bare monoclinic HfO2(-111), C atom (bonded to O, and to Hf of the surface) of intact adsorbed CO, coverage 0.76 per nm² | r²SCAN on r²SCAN+rVV10 geometries (remark: less sure, as electrons probably drifted into a level that the hole pulls down) | C Bader charge (core-hole state, incl. hole charge): 0.79 e | increase in the adsorbate's Bader electron population with the core hole (an overestimate of the charge transfer): 0.62
Si-I, Zn(Si)–Al(Si) complex, overall spin moment 1 μB when the defect charge is 0, 0 μB when it is -1 | HSE06 | mass-weighted displacement ΔQ between charge states 0 and -1: 0.98 amu^½ Å | largest shift in atomic position between the relaxed 0 and -1 charge states: 0.06 Å
[Bi(C2H8N2)(H2O)5]³⁺(aq) ⇌ [Bi(C2H8N2)(OH)(H2O)4]²⁺(aq) + H⁺(aq), ligand, in any protonation state: ethylenediamine | DLPNO-CCSD(T)/CBS//B3LYP-D4 plus ωB97M-V/SMD solvation with no outer waters and a literature proton hydration energy (remark: the same calculation in ωB97M-V/SMD missed its lab check; the method's mean absolute error on like measurements is 4.4 log units) | dissociation constant (pKa, 25 °C): -1.5
AlH(CH3)2 adsorbed on Al/Sc-terminated Al3Sc(111) precovered with 2.5 (MeCp) per nm², 2.03 nm² surface supercell | rev-vdW-DF2 (remark: this method missed its lab check on clean surfaces; the surface itself rearranges; the layer rearranges into a higher form than its reference, and a lower one may exist; an adsorbed state may be short-lived; may include a further rebuilding of the surface; the clean surface's cell may differ in width) | adsorption energy difference from the bare surface (positive if weaker): 0.40 eV
hydrogen interstitial near the heterointerface of an amorphous Y2O3 film on amorphous SiO2, 2.0 Å from interface 1 in a-SiO2, bonded to 1 O for q = +1 and to 1 Si for q = -1 | r²SCAN (remark: one site in one model; a metastable level in HSE06; includes a wider rearrangement of the stack; the H stays a proton, with its electrons on the stack's own atoms; the same calculation in HSE06 missed its lab check) | Et − Ev (+1/0), a-Y2O3: 4.11 eV
Be-Si codoped zincblende GaN with 4.17% and 4.17% of the cations replaced, respectively, fully relaxed, single Ga44Be2Si2N48 SQS | r²SCAN+rVV10 | effective coordination number of N: 3.9 | d_mean(N), bond length: 1.924 Å
α-Al2O3 (#167), H(i)–La(Al) complex, net charge +1 e | r²SCAN (remark: such values missed their lab check) | initial-state O 1s core-level binding energy shift relative to the pristine crystal, averaged over 2 atoms at 2.8 Å from the defect center (higher value of 2 inequivalent site types at that distance): 0.59 eV | initial-state O 1s core-level shift ΔEB with respect to the perfect crystal for the atom at 3.3 Å from the defect centre: 0.43 eV | initial-state O 1s BE shift vs. pristine bulk (one atom at 3.5 Å from the defect center, lower-valued of 2 distinct environments there): -0.03 eV | O 1s BE shift vs. defect-free bulk in the initial-state approximation (single atom 3.5 Å from the defect centre, higher-valued of 2 environments at this distance): 0.44 eV | initial-state O 1s core-level shift ΔEB with respect to the perfect crystal for the atom at 3.8 Å from the defect centre: 0.66 eV | initial-state O 1s core-level shift ΔEB with respect to the perfect crystal for the atom at 4.2 Å from the defect centre: 0.59 eV
polar orthorhombic (Pca21) Hf0.5Zr0.5O2 with Mg on 6.25% of the cation sites and Nb on 12.5% of the cation sites, stress-free, one quasi-random Hf13Zr13Nb4Mg2O64 cell | r²SCAN+rVV10 | mean BEC of Nb: 6.16 e | mean BEC of Hf: 5.29 e | mean BEC of Zr: 5.35 e | mean BEC of Mg: 2.41 e | mean BEC of O: -2.62 e
aqueous-phase ligand exchange [Zn(C2H3O2)2(H2O)4] + C2H3O2⁻ ⇌ [Zn(C2H3O2)3(H2O)3]⁻ + H2O, ligand, in any protonation state: acetate | ωB97M-V/SMD//B3LYP-D4 with no outer waters (remark: this method missed its lab check; the method's mean absolute error on like measurements is 9.3 log units) | log10 of the complex formation constant at 25 °C: 3.8 | ΔG°_rxn(25 °C): -21.8 kJ mol⁻¹
cyclo[C(CH2)CHCHCHCH] on the Al-terminated (110) surface of D0₂₃ ZrAl3 | detailed balance with unit sticking on RPBE//rev-vdW-DF2 (remark: the same calculation in rev-vdW-DF2 missed its lab check on binding energies) | lg(k_des/s⁻¹) at T = 200 °C: 7.0 | lg(k_des/s⁻¹) at T = 300 °C: 8.7 | lg(k_des/s⁻¹) at T = 400 °C: 9.9
elementary step SiN(CH3)2* + H* -> HN(CH3)2* + Si* on the Si-terminated HfSi(210) surface (axes b < c < a) | RPBE//rev-vdW-DF2 (remark: not checked against measurements) | ΔE of reaction with adsorbates at infinite separation: -0.36 eV
α-quartz SiO2(10-10) with 7.6 vicinal silanols per nm², ordered monolayer of the silanetriol C10H7F17O3Si (O-H* + R-Si(OH)3 → O-Si(OH)2R* + H2O, R = 1H,1H,2H,2H-perfluorodecyl) | BEEF-vdW on rev-vdW-DF2 geometries (remark: this kind of calculation missed its lab check; the silanes aren't cross-linked) | surface coverage giving the lowest energy per molecule, out of 2.55 and 3.82: 2.55 molecules/nm²